Computed values

At the PET-OMat-S (machine-learned potential) level, BaYZn3Ag (Cc) shows an atomic volume of 24.8 Å³ per atom.